Relaxed structures from a DFT study of CH2OH adsorbed on Mo(321) precovered with 3.0 (CH3)3CN per nm²

They can include metastable forms and reference structures, such as a clean host or a free molecule. Learned potentials proposed many of the starting structures, and made any amorphous part.

A slab (C21H48Mo99N5O), relaxed in rev-vdW-DF2 with the first 45 atoms held:
174
Lattice="13.6343 0 0 -5.9991 12.2436 0 0 0 27.5" pbc="T T F"
Mo 0 0 6
Mo 2.363 1.36 6
Mo 4.727 2.721 6
Mo 7.09 4.081 6
Mo 9.453 5.442 6
Mo -1.818 6.802 6
Mo 0.545 8.162 6
Mo 2.909 9.523 6
Mo 5.272 10.883 6
Mo 9.271 0.291 6.841
Mo 11.635 1.652 6.841
Mo 0.364 3.012 6.841
Mo 2.727 4.373 6.841
Mo 5.09 5.733 6.841
Mo 7.453 7.093 6.841
Mo -3.818 8.454 6.841
Mo -1.454 9.814 6.841
Mo 0.909 11.175 6.841
Mo 4.908 0.583 7.683
Mo 7.272 1.943 7.683
Mo 9.635 3.304 7.683
Mo -1.636 4.664 7.683
Mo 0.727 6.025 7.683
Mo 3.09 7.385 7.683
Mo 5.454 8.745 7.683
Mo 7.817 10.106 7.683
Mo -3.454 11.466 7.683
Mo 0.545 0.875 8.525
Mo 2.909 2.235 8.525
Mo 5.272 3.595 8.525
Mo 7.635 4.956 8.525
Mo 9.998 6.316 8.525
Mo -1.272 7.677 8.525
Mo 1.091 9.037 8.525
Mo 3.454 10.397 8.525
Mo 5.817 11.758 8.525
Mo 9.817 1.166 9.366
Mo 12.18 2.526 9.366
Mo 0.909 3.887 9.366
Mo 3.272 5.247 9.366
Mo 5.636 6.608 9.366
Mo 7.999 7.968 9.366
Mo -3.272 9.328 9.366
Mo -0.909 10.689 9.366
Mo 1.454 12.049 9.366
Mo 3.092 0.116 10.215
Mo 5.453 1.462 10.204
Mo 7.825 2.824 10.223
Mo 10.187 4.2 10.215
Mo -1.071 5.564 10.224
Mo 1.29 6.918 10.213
Mo 3.635 8.263 10.236
Mo 5.995 9.643 10.217
Mo -5.274 10.995 10.214
Mo 1.123 1.785 11.044
Mo 5.861 4.49 11.03
Mo 12.381 0.4 11.081
Mo 3.471 3.134 11.065
Mo 8.193 5.838 11.069
Mo -3.056 7.229 11.067
Mo -0.695 8.581 11.069
Mo 1.664 9.939 11.095
Mo 4.017 11.292 11.065
Mo 8.541 8.849 11.848
Mo 8.004 0.689 11.898
Mo 10.366 2.045 11.904
Mo -0.896 3.404 11.892
Mo 1.473 4.797 11.914
Mo 3.862 6.141 11.887
Mo 6.204 7.493 11.911
Mo -2.748 10.24 11.9
Mo -0.347 11.582 11.886
Mo 6.018 2.357 12.741
Mo 10.731 5.102 12.744
Mo -4.702 11.871 12.749
Mo 3.641 1.011 12.756
Mo 8.393 3.693 12.795
Mo -0.524 6.403 12.77
Mo 4.29 9.146 12.778
Mo 6.585 10.545 12.782
Mo 1.858 7.816 12.856
Mo 12.969 1.251 13.449
Mo 4.071 3.995 13.443
Mo 8.786 6.724 13.47
Mo -2.549 8.078 13.454
Mo -0.285 9.471 13.524
Mo 2.174 10.738 13.543
Mo 1.616 2.621 13.58
Mo 6.378 5.324 13.581
Mo 4.483 12.109 13.591
Mo 10.905 2.823 14.209
Mo -0.503 4.204 14.246
Mo 2.086 5.5 14.238
Mo 6.847 8.324 14.228
Mo 6.109 0.246 14.339
Mo 8.398 1.434 14.313
Mo 4.351 6.907 14.298
Mo -2.218 11.068 14.322
Mo -4.566 9.7 14.352
N 1.45 9.029 14.564
N 10.213 1.162 15.309
N 1.259 3.928 15.321
N 6.2 6.594 15.297
H 5.202 2.175 15.52
N -3.394 10.404 15.805
H 0.807 6.717 15.941
H 3.751 9.011 15.912
C 1.576 8.767 16.023
O 5.522 1.423 16.106
H 12.715 1.469 16.082
H 8.2 4.84 16.083
H 8.805 6.519 16.058
H 3.156 7.275 16.077
C 6.995 1.481 16.169
H -0.434 7.943 16.185
H 6.413 11.953 16.171
H 1.14 1.441 16.321
H 7.309 2.535 16.309
H 2.839 1.93 16.419
C 3.007 8.349 16.388
H 1.863 10.875 16.443
C 0.599 7.675 16.459
H 0.178 10.327 16.534
C 8.152 5.807 16.607
C 12.204 0.675 16.661
C 10.697 0.943 16.699
C 6.71 6.329 16.672
H 4.156 11.087 16.708
C 1.452 3.566 16.75
H 3.498 4.237 16.767
H 5.765 4.374 16.772
C 1.217 10.052 16.776
C 1.843 2.09 16.862
H 7.283 8.406 16.96
H 7.254 0.893 17.058
H 10.811 3.103 17.062
H -0.693 3.309 17.068
H -3.957 8.218 17.299
H -2.205 8.52 17.314
H 8.036 10.237 17.291
C -3.416 10.331 17.273
C 2.586 4.389 17.358
C 5.841 5.291 17.379
H 2.347 5.464 17.369
C 4.041 11.97 17.355
H 3.59 0.013 17.5
C 10.381 2.2 17.529
C 0.149 3.862 17.505
H -0.087 4.937 17.461
H 4.83 5.687 17.537
H 0.66 7.505 17.547
C 6.666 7.643 17.465
H 5.636 8.024 17.532
H 3.169 8.352 17.479
H -4.933 11.86 17.55
H 2.975 12.14 17.541
H 9.293 2.351 17.6
H 8.579 5.687 17.617
H -1.329 10.851 17.637
H 12.636 0.661 17.674
C -3.172 8.874 17.7
C -4.789 10.799 17.78
H 1.881 1.778 17.918
H 1.315 9.927 17.866
C -2.33 11.23 17.881
H 4.523 11.757 18.323
H 2.788 4.073 18.395
H 6.266 5.029 18.362
H 10.787 2.113 18.549
H 7.06 7.511 18.486
H 0.234 3.571 18.566
H -3.165 8.788 18.799
H -4.872 10.658 18.87
H -2.423 11.256 18.979

A slab (C21H48Mo99N5O), relaxed in rev-vdW-DF2 with the first 45 atoms held:
174
Lattice="13.6343 0 0 -5.9991 12.2436 0 0 0 27.5" pbc="T T F"
Mo 0 0 6
Mo 2.363 1.36 6
Mo 4.727 2.721 6
Mo 7.09 4.081 6
Mo 9.453 5.442 6
Mo -1.818 6.802 6
Mo 0.545 8.162 6
Mo 2.909 9.523 6
Mo 5.272 10.883 6
Mo 9.271 0.291 6.841
Mo 11.635 1.652 6.841
Mo 0.364 3.012 6.841
Mo 2.727 4.373 6.841
Mo 5.09 5.733 6.841
Mo 7.453 7.093 6.841
Mo -3.818 8.454 6.841
Mo -1.454 9.814 6.841
Mo 0.909 11.175 6.841
Mo 4.908 0.583 7.683
Mo 7.272 1.943 7.683
Mo 9.635 3.304 7.683
Mo -1.636 4.664 7.683
Mo 0.727 6.025 7.683
Mo 3.09 7.385 7.683
Mo 5.454 8.745 7.683
Mo 7.817 10.106 7.683
Mo -3.454 11.466 7.683
Mo 0.545 0.875 8.525
Mo 2.909 2.235 8.525
Mo 5.272 3.595 8.525
Mo 7.635 4.956 8.525
Mo 9.998 6.316 8.525
Mo -1.272 7.677 8.525
Mo 1.091 9.037 8.525
Mo 3.454 10.397 8.525
Mo 5.817 11.758 8.525
Mo 9.817 1.166 9.366
Mo 12.18 2.526 9.366
Mo 0.909 3.887 9.366
Mo 3.272 5.247 9.366
Mo 5.636 6.608 9.366
Mo 7.999 7.968 9.366
Mo -3.272 9.328 9.366
Mo -0.909 10.689 9.366
Mo 1.454 12.049 9.366
Mo 3.092 0.116 10.215
Mo 5.453 1.462 10.204
Mo 7.825 2.824 10.223
Mo 10.187 4.2 10.215
Mo -1.071 5.564 10.224
Mo 1.29 6.918 10.213
Mo 3.635 8.263 10.236
Mo 5.995 9.643 10.217
Mo -5.274 10.995 10.214
Mo 1.123 1.786 11.044
Mo 5.861 4.49 11.03
Mo 12.381 0.4 11.081
Mo 3.471 3.133 11.065
Mo 8.193 5.838 11.069
Mo -3.057 7.229 11.067
Mo -0.695 8.581 11.069
Mo 1.664 9.938 11.096
Mo 4.017 11.292 11.065
Mo 8.541 8.849 11.848
Mo 8.004 0.689 11.897
Mo 10.366 2.045 11.904
Mo -0.896 3.404 11.893
Mo 1.473 4.797 11.915
Mo 3.862 6.141 11.887
Mo 6.204 7.493 11.911
Mo -2.747 10.24 11.9
Mo -0.347 11.582 11.886
Mo 6.018 2.357 12.741
Mo 10.731 5.102 12.744
Mo -4.701 11.871 12.749
Mo 3.641 1.011 12.756
Mo 8.393 3.694 12.794
Mo -0.524 6.404 12.771
Mo 4.29 9.146 12.778
Mo 6.585 10.546 12.782
Mo 1.858 7.816 12.856
Mo 12.969 1.252 13.449
Mo 4.072 3.995 13.443
Mo 8.786 6.724 13.47
Mo -2.55 8.078 13.454
Mo -0.284 9.471 13.524
Mo 2.174 10.739 13.543
Mo 1.616 2.62 13.58
Mo 6.377 5.323 13.58
Mo 4.483 12.109 13.591
Mo 10.905 2.824 14.209
Mo -0.503 4.205 14.246
Mo 2.086 5.5 14.239
Mo 6.847 8.324 14.227
Mo 6.109 0.246 14.339
Mo 8.397 1.434 14.313
Mo 4.352 6.908 14.298
Mo -2.218 11.068 14.322
Mo -4.567 9.7 14.352
N 1.451 9.029 14.564
N 10.212 1.164 15.309
N 1.259 3.928 15.321
N 6.201 6.596 15.297
H 5.202 2.176 15.519
N -3.394 10.405 15.805
H 0.811 6.716 15.941
H 3.752 9.014 15.918
C 1.576 8.767 16.023
O 5.521 1.425 16.106
H 12.713 1.471 16.081
H 8.202 4.838 16.085
H 8.805 6.518 16.055
H 3.158 7.276 16.074
C 6.994 1.482 16.168
H -0.433 7.941 16.184
H 6.41 11.956 16.174
H 1.134 1.441 16.325
H 7.307 2.536 16.31
H 2.834 1.927 16.418
C 3.008 8.349 16.39
H 1.862 10.874 16.443
C 0.6 7.673 16.459
H 0.177 10.325 16.538
C 8.153 5.807 16.606
C 12.202 0.678 16.662
C 10.695 0.946 16.7
C 6.711 6.328 16.672
H 4.154 11.09 16.711
C 1.451 3.565 16.751
H 3.499 4.233 16.77
H 5.765 4.374 16.766
C 1.217 10.051 16.777
C 1.839 2.09 16.863
H 7.283 8.405 16.967
H 7.252 0.893 17.057
H 10.811 3.106 17.059
H -0.695 3.316 17.066
H -3.956 8.22 17.298
H -2.205 8.523 17.317
H 8.036 10.238 17.289
C -3.416 10.333 17.273
C 2.586 4.387 17.359
C 5.842 5.287 17.377
H 2.348 5.462 17.367
C 4.039 11.974 17.357
H 3.587 0.017 17.499
C 10.379 2.205 17.527
C 0.148 3.865 17.505
H -0.085 4.941 17.463
H 4.831 5.684 17.538
H 0.661 7.504 17.547
C 6.665 7.64 17.468
H 5.635 8.021 17.534
H 3.166 8.347 17.481
H -4.935 11.861 17.545
H 2.972 12.145 17.543
H 9.292 2.357 17.598
H 8.581 5.69 17.616
H -1.33 10.856 17.635
H 12.635 0.666 17.675
C -3.173 8.876 17.701
C -4.79 10.8 17.777
H 1.879 1.779 17.92
H 1.317 9.926 17.867
C -2.331 11.233 17.88
H 4.521 11.762 18.326
H 2.784 4.072 18.397
H 6.269 5.021 18.357
H 10.785 2.119 18.548
H 7.056 7.504 18.49
H 0.231 3.571 18.565
H -3.169 8.791 18.8
H -4.874 10.661 18.868
H -2.424 11.259 18.978

A slab (C21H48Mo99N5O), relaxed in rev-vdW-DF2 with the first 45 atoms held:
174
Lattice="13.6343 0 0 -5.9991 12.2436 0 0 0 27.5" pbc="T T F"
Mo 0 0 6
Mo 2.363 1.36 6
Mo 4.727 2.721 6
Mo 7.09 4.081 6
Mo 9.453 5.442 6
Mo -1.818 6.802 6
Mo 0.545 8.162 6
Mo 2.909 9.523 6
Mo 5.272 10.883 6
Mo 9.271 0.291 6.841
Mo 11.635 1.652 6.841
Mo 0.364 3.012 6.841
Mo 2.727 4.373 6.841
Mo 5.09 5.733 6.841
Mo 7.453 7.093 6.841
Mo -3.818 8.454 6.841
Mo -1.454 9.814 6.841
Mo 0.909 11.175 6.841
Mo 4.908 0.583 7.683
Mo 7.272 1.943 7.683
Mo 9.635 3.304 7.683
Mo -1.636 4.664 7.683
Mo 0.727 6.025 7.683
Mo 3.09 7.385 7.683
Mo 5.454 8.745 7.683
Mo 7.817 10.106 7.683
Mo -3.454 11.466 7.683
Mo 0.545 0.875 8.525
Mo 2.909 2.235 8.525
Mo 5.272 3.595 8.525
Mo 7.635 4.956 8.525
Mo 9.998 6.316 8.525
Mo -1.272 7.677 8.525
Mo 1.091 9.037 8.525
Mo 3.454 10.397 8.525
Mo 5.817 11.758 8.525
Mo 9.817 1.166 9.366
Mo 12.18 2.526 9.366
Mo 0.909 3.887 9.366
Mo 3.272 5.247 9.366
Mo 5.636 6.608 9.366
Mo 7.999 7.968 9.366
Mo -3.272 9.328 9.366
Mo -0.909 10.689 9.366
Mo 1.454 12.049 9.366
Mo 3.086 0.118 10.215
Mo 5.451 1.471 10.213
Mo 7.812 2.836 10.22
Mo 10.162 4.197 10.203
Mo -1.093 5.551 10.214
Mo 1.28 6.912 10.22
Mo 3.651 8.28 10.229
Mo 6.015 9.631 10.213
Mo -5.273 10.986 10.237
Mo 5.836 4.5 11.041
Mo -3.05 7.205 11.036
Mo 12.389 0.405 11.095
Mo 1.104 1.772 11.082
Mo 3.473 3.133 11.066
Mo 8.194 5.851 11.073
Mo -0.709 8.563 11.067
Mo 1.673 9.952 11.06
Mo 4.033 11.309 11.068
Mo -0.928 3.433 11.825
Mo -0.371 11.575 11.846
Mo 7.987 0.723 11.906
Mo 10.383 2.071 11.901
Mo 1.422 4.764 11.898
Mo 3.813 6.11 11.911
Mo 6.183 7.503 11.919
Mo 8.577 8.844 11.893
Mo -2.707 10.201 11.912
Mo 6.016 2.347 12.746
Mo 10.764 5.074 12.75
Mo 3.683 0.995 12.764
Mo 8.353 3.739 12.767
Mo -0.502 6.414 12.768
Mo 1.832 7.791 12.753
Mo 4.215 9.13 12.754
Mo -4.624 11.836 12.784
Mo 6.576 10.526 12.856
Mo 2.189 10.806 13.448
Mo 12.894 1.238 13.52
Mo 1.577 2.613 13.463
Mo 3.972 3.992 13.456
Mo 8.788 6.707 13.452
Mo -0.115 9.45 13.461
Mo 6.298 5.319 13.562
Mo -2.527 8.057 13.562
Mo 4.46 12.16 13.551
Mo 10.876 2.906 14.198
Mo -2.053 11.024 14.238
Mo 6.155 0.173 14.339
Mo 8.528 1.552 14.332
Mo -0.392 4.208 14.324
Mo 4.224 6.907 14.344
Mo 6.804 8.186 14.251
Mo -4.564 9.627 14.301
Mo 1.958 5.588 14.429
N 6.238 11.776 14.566
N 6.063 6.55 15.32
H 2.883 8.857 15.263
N -2.737 9.307 15.304
N 7.333 0.889 15.785
N 0.777 4.772 15.833
O 3.433 8.315 15.913
H -5.039 11.62 15.86
H 8.014 4.677 16.037
H 5.505 9.553 15.958
C 6.411 11.529 16.024
C 2.77 7.051 16.12
H -0.73 7.552 16.095
H 7.869 9.915 16.05
H 8.541 6.368 16.202
H 1.678 7.208 16.194
H -0.181 9.258 16.152
H 5.665 4.065 16.334
H 4.358 10.863 16.251
C 7.815 11.005 16.348
H 12.975 1.326 16.497
C 5.376 10.513 16.49
H 11.219 1.02 16.563
H 1.172 2.269 16.64
C 7.903 5.587 16.648
H -3.06 6.947 16.65
C -0.822 8.501 16.649
H -1.297 3.384 16.695
C 6.444 6.06 16.673
C -2.282 8.973 16.682
C 12.211 0.595 16.795
C 5.56 4.874 17.076
H 4.498 5.151 17.117
H 3.154 6.663 17.067
H -1.795 11.044 17.123
H 5.118 0.561 17.249
H 2.53 3.256 17.218
C 0.624 4.307 17.222
C 7.28 0.835 17.25
C -3.143 7.853 17.27
H 9.433 8.153 17.305
H 0.866 10.939 17.288
H 5.628 2.248 17.42
C 1.466 3.026 17.385
H 6.976 8.029 17.439
H 8.001 11.001 17.434
H 2.598 11.342 17.365
H 8.115 2.832 17.504
C -0.87 4.036 17.482
H -1.435 4.981 17.475
H 9.325 1.523 17.556
C -2.395 10.228 17.558
H 5.451 10.325 17.573
H -3.438 10.568 17.626
C 5.865 1.22 17.715
H 8.275 5.38 17.666
C 6.287 7.205 17.684
H 5.263 7.606 17.677
H -0.434 8.357 17.672
C 1.598 11.644 17.708
H 12.282 0.431 17.883
C 8.304 1.807 17.854
H 5.863 4.491 18.064
H 0.636 6.314 18.098
C 1.096 5.331 18.266
H 2.188 5.437 18.262
H -2.817 7.609 18.295
H 1.348 2.601 18.395
H -1.029 3.533 18.45
H -2.023 10.036 18.577
H 6.523 6.854 18.701
H 5.774 1.133 18.81
H 1.568 11.573 18.808
H 8.25 1.797 18.954
H 0.803 4.984 19.27

A slab (C21H48Mo99N5O), relaxed in rev-vdW-DF2 with the first 45 atoms held:
174
Lattice="13.6343 0 0 -5.9991 12.2436 0 0 0 27.5" pbc="T T F"
Mo 0 0 6
Mo 2.363 1.36 6
Mo 4.727 2.721 6
Mo 7.09 4.081 6
Mo 9.453 5.442 6
Mo -1.818 6.802 6
Mo 0.545 8.162 6
Mo 2.909 9.523 6
Mo 5.272 10.883 6
Mo 9.271 0.291 6.841
Mo 11.635 1.652 6.841
Mo 0.364 3.012 6.841
Mo 2.727 4.373 6.841
Mo 5.09 5.733 6.841
Mo 7.453 7.093 6.841
Mo -3.818 8.454 6.841
Mo -1.454 9.814 6.841
Mo 0.909 11.175 6.841
Mo 4.908 0.583 7.683
Mo 7.272 1.943 7.683
Mo 9.635 3.304 7.683
Mo -1.636 4.664 7.683
Mo 0.727 6.025 7.683
Mo 3.09 7.385 7.683
Mo 5.454 8.745 7.683
Mo 7.817 10.106 7.683
Mo -3.454 11.466 7.683
Mo 0.545 0.875 8.525
Mo 2.909 2.235 8.525
Mo 5.272 3.595 8.525
Mo 7.635 4.956 8.525
Mo 9.998 6.316 8.525
Mo -1.272 7.677 8.525
Mo 1.091 9.037 8.525
Mo 3.454 10.397 8.525
Mo 5.817 11.758 8.525
Mo 9.817 1.166 9.366
Mo 12.18 2.526 9.366
Mo 0.909 3.887 9.366
Mo 3.272 5.247 9.366
Mo 5.636 6.608 9.366
Mo 7.999 7.968 9.366
Mo -3.272 9.328 9.366
Mo -0.909 10.689 9.366
Mo 1.454 12.049 9.366
Mo 3.095 0.104 10.216
Mo 5.455 1.471 10.207
Mo 7.826 2.822 10.215
Mo 10.193 4.2 10.193
Mo -1.086 5.553 10.216
Mo 1.291 6.915 10.215
Mo 3.625 8.264 10.233
Mo 5.998 9.639 10.201
Mo -5.279 10.996 10.21
Mo 3.489 3.129 11.04
Mo 4.011 11.297 11.048
Mo 12.38 0.409 11.08
Mo 1.113 1.785 11.061
Mo 5.848 4.495 11.06
Mo 8.218 5.843 11.06
Mo -3.056 7.222 11.098
Mo -0.695 8.579 11.089
Mo 1.655 9.943 11.084
Mo 8.019 0.702 11.872
Mo 10.381 2.067 11.882
Mo -0.906 3.435 11.903
Mo 1.482 4.779 11.889
Mo 3.836 6.14 11.92
Mo 6.206 7.514 11.887
Mo 8.554 8.849 11.866
Mo -2.741 10.25 11.892
Mo -0.348 11.585 11.88
Mo 3.643 1.009 12.748
Mo 8.393 3.698 12.74
Mo -0.457 6.432 12.745
Mo 4.261 9.181 12.728
Mo 6.011 2.336 12.771
Mo 10.724 5.098 12.819
Mo 6.58 10.494 12.75
Mo -4.721 11.865 12.755
Mo 1.865 7.811 12.919
Mo 12.931 1.224 13.538
Mo 1.587 2.639 13.463
Mo 4.015 3.974 13.532
Mo 6.427 5.319 13.459
Mo -2.551 8.01 13.541
Mo -0.282 9.46 13.528
Mo 2.198 10.78 13.521
Mo 8.655 6.765 13.551
Mo 4.52 12.102 13.57
Mo 10.865 2.737 14.204
Mo -0.321 4.3 14.248
Mo 4.471 6.876 14.239
Mo 6.748 8.358 14.24
Mo 6.139 0.245 14.326
Mo 8.426 1.479 14.256
Mo 1.948 5.501 14.31
Mo -2.214 11.064 14.29
Mo -4.558 9.73 14.368
N 10.386 6.254 14.57
N 1.482 9.121 14.59
N 11.508 0.978 15.111
N 3.704 5.234 15.354
H -0.91 5.977 15.736
N -3.44 10.526 15.798
H 9.598 3.951 15.863
H 5.218 1.916 15.993
H 5.954 3.984 15.981
H -1.639 4.281 15.967
C 10.562 5.921 16.009
H 3.729 9.608 15.976
H 3.53 2.707 16.078
H 1.133 6.851 16.113
H 3.513 7.829 16.072
C 1.656 8.977 16.063
C 7.188 1.454 16.193
H 5.581 10.743 16.231
H 7.208 11.425 16.176
O 5.739 1.131 16.286
H 8.502 5.267 16.293
C -1.665 5.365 16.276
H -0.24 7.966 16.3
H 7.318 2.53 16.4
C 3.129 8.807 16.429
H 0.136 10.476 16.45
C 9.524 4.89 16.46
H -2.542 7.967 16.546
H 1.81 11.098 16.462
C 11.642 0.643 16.552
C 0.815 7.812 16.575
H 1.182 0.345 16.734
H 2.907 0.727 16.747
H -0.202 1.902 16.672
C 4.045 4.729 16.713
H 9.364 7.586 16.683
C 6.244 11.49 16.698
H 3.617 12.145 16.735
C 5.568 4.582 16.828
H 6.052 5.571 16.768
C -3.259 7.186 16.847
C 1.168 10.255 16.758
C 3.353 3.38 16.937
H 7.64 0.874 17.006
H 2.259 3.506 16.986
H 9.798 1.641 17.127
C 10.265 0.647 17.219
C 12.518 1.696 17.25
C -3.518 10.907 17.22
C 2.123 0.155 17.261
H -1.402 5.367 17.345
H 11.962 2.641 17.354
H 8.192 9.861 17.377
H 9.658 4.641 17.526
H 3.269 8.814 17.523
H -1.416 11.429 17.477
H 2.496 5.885 17.733
H 0.9 7.706 17.669
H 5.858 4.102 17.778
C 3.574 5.688 17.816
H 4.118 6.641 17.775
H -1.781 9.703 17.785
H 6.382 11.232 17.759
H 3.699 2.898 17.865
H -3.127 6.97 17.92
H 1.198 10.151 17.855
C -2.151 10.732 17.9
C -4.556 10.068 17.991
H 10.347 0.4 18.29
H 2.039 0.516 18.3
H 12.803 1.36 18.259
H -4.129 9.108 18.305
H 3.763 5.234 18.802
H -4.881 10.603 18.897
H -2.242 10.946 18.978

A slab (C20H45Mo99N5), relaxed in rev-vdW-DF2 with the first 45 atoms held:
169
Lattice="13.6343 0 0 -5.9991 12.2436 0 0 0 27.5" pbc="T T F"
Mo 0 0 6
Mo 2.363 1.36 6
Mo 4.727 2.721 6
Mo 7.09 4.081 6
Mo 9.453 5.442 6
Mo -1.818 6.802 6
Mo 0.545 8.162 6
Mo 2.909 9.523 6
Mo 5.272 10.883 6
Mo 9.271 0.291 6.841
Mo 11.635 1.652 6.841
Mo 0.364 3.012 6.841
Mo 2.727 4.373 6.841
Mo 5.09 5.733 6.841
Mo 7.453 7.093 6.841
Mo -3.818 8.454 6.841
Mo -1.454 9.814 6.841
Mo 0.909 11.175 6.841
Mo 4.908 0.583 7.683
Mo 7.272 1.943 7.683
Mo 9.635 3.304 7.683
Mo -1.636 4.664 7.683
Mo 0.727 6.025 7.683
Mo 3.09 7.385 7.683
Mo 5.454 8.745 7.683
Mo 7.817 10.106 7.683
Mo -3.454 11.466 7.683
Mo 0.545 0.875 8.525
Mo 2.909 2.235 8.525
Mo 5.272 3.595 8.525
Mo 7.635 4.956 8.525
Mo 9.998 6.316 8.525
Mo -1.272 7.677 8.525
Mo 1.091 9.037 8.525
Mo 3.454 10.397 8.525
Mo 5.817 11.758 8.525
Mo 9.817 1.166 9.366
Mo 12.18 2.526 9.366
Mo 0.909 3.887 9.366
Mo 3.272 5.247 9.366
Mo 5.636 6.608 9.366
Mo 7.999 7.968 9.366
Mo -3.272 9.328 9.366
Mo -0.909 10.689 9.366
Mo 1.454 12.049 9.366
Mo 3.095 0.115 10.214
Mo 5.45 1.468 10.204
Mo 7.823 2.829 10.22
Mo 10.188 4.2 10.216
Mo -1.069 5.565 10.224
Mo 1.292 6.916 10.214
Mo 3.637 8.263 10.238
Mo 5.996 9.642 10.218
Mo -5.274 10.993 10.214
Mo 1.125 1.783 11.043
Mo 5.859 4.49 11.032
Mo 12.38 0.399 11.081
Mo 3.47 3.136 11.066
Mo 8.196 5.841 11.066
Mo -3.058 7.23 11.067
Mo -0.693 8.579 11.069
Mo 1.67 9.934 11.1
Mo 4.02 11.291 11.075
Mo 8.008 0.693 11.889
Mo 10.365 2.048 11.905
Mo -0.894 3.405 11.888
Mo 1.475 4.797 11.917
Mo 3.865 6.139 11.894
Mo 6.207 7.499 11.912
Mo 8.542 8.852 11.85
Mo -2.744 10.241 11.905
Mo -0.34 11.592 11.907
Mo 6.014 2.378 12.746
Mo 10.733 5.103 12.743
Mo -4.697 11.873 12.746
Mo 3.636 1.024 12.772
Mo 8.385 3.71 12.779
Mo -0.52 6.405 12.772
Mo 4.288 9.145 12.791
Mo 6.586 10.547 12.789
Mo 1.859 7.813 12.867
Mo 12.957 1.249 13.441
Mo 4.064 3.991 13.449
Mo 8.79 6.728 13.473
Mo -2.548 8.081 13.461
Mo -0.288 9.437 13.533
Mo 1.616 2.62 13.571
Mo 6.388 5.336 13.565
Mo 2.177 10.715 13.553
Mo 4.483 12.11 13.601
Mo 6.116 0.185 14.23
Mo 10.913 2.82 14.204
Mo -0.498 4.194 14.242
Mo 2.087 5.503 14.248
Mo 6.848 8.326 14.233
Mo 8.375 1.46 14.251
Mo 4.357 6.902 14.298
Mo -4.562 9.708 14.349
Mo -2.204 11.084 14.333
N 1.436 9.015 14.588
N 10.141 1.21 15.305
N 1.258 3.917 15.315
N 6.201 6.59 15.292
N -3.387 10.435 15.8
H 8.269 4.875 16.025
H 1.07 6.608 16.011
H 8.794 6.588 16.047
C 1.536 8.752 16.049
H 3.679 9.238 16.028
H 3.281 7.461 16.142
H -0.353 7.654 16.102
H 0.923 1.433 16.285
H 2.661 1.78 16.319
H 12.55 1.232 16.464
C 0.685 7.548 16.456
C 2.99 8.499 16.465
H 1.458 10.892 16.469
H 5.971 11.796 16.487
H 5.882 4.261 16.633
C 8.179 5.826 16.573
H -0.1 10.054 16.568
C 1.423 3.511 16.735
C 6.713 6.273 16.656
C 10.409 1.042 16.759
C 1.7 2.011 16.808
H 3.522 3.99 16.791
C 0.972 9.964 16.802
H 3.558 11.299 16.874
C 11.843 0.543 16.952
H 10.811 3.189 16.977
H -0.727 3.355 17.035
H 7.181 8.354 17.073
H 8.014 10.146 17.202
H 8.403 0.366 17.251
H 9.139 2.712 17.349
C 5.892 5.148 17.288
H -3.891 8.232 17.291
H -2.155 8.618 17.344
C -3.452 10.369 17.267
C 9.445 0.028 17.371
C 10.192 2.403 17.444
C 2.615 4.233 17.36
H 2.478 5.326 17.353
H 4.859 5.481 17.446
H 3.45 0.097 17.516
C 0.135 3.865 17.49
H -0.052 4.95 17.463
C 6.596 7.534 17.521
H -5.074 11.809 17.469
H 8.615 5.697 17.578
H 0.695 7.42 17.551
H 5.548 7.861 17.594
H 3.103 8.495 17.561
C -3.147 8.927 17.707
C -4.868 10.762 17.718
H -1.405 10.995 17.71
H 1.748 1.678 17.856
H 1.095 9.86 17.892
C -2.433 11.323 17.909
H 12.103 0.472 18.021
H 6.316 4.862 18.264
H 2.763 3.911 18.404
H 3.646 12.144 18.447
H 10.45 2.355 18.514
H 0.197 3.55 18.545
H 6.981 7.358 18.538
H -3.162 8.845 18.806
H -4.988 10.624 18.805
H -2.574 11.353 19.002
